Computed values

Compound	Case	Theory	Remark	Transition level above valence band of amorphous InGaZnO4 (+2/+1) [eV]
near-interface O vacancy with incorporated NH in model 2 of the a-SiO2/a-InGaZnO4 stack	3.2 Å into the amorphous InGaZnO4 from interface 1	HISS	one site in one model; a metastable level in HSE06; the passivant doesn't stay bonded at the defect; the defect moves or rebonds away from this site; includes a wider rearrangement of the stack; the same calculation in HSE06 missed its lab check	1.56